Simulation summary

r²SCAN+rVV10 predicts that Al2Sn3N4 (P3m1) has an energy of formation of -0.65 eV per atom. r²SCAN+rVV10 gives Ca3Pm3Tl2ON (R3m, rhombohedral) a volume of 23.5 Å³ per atom.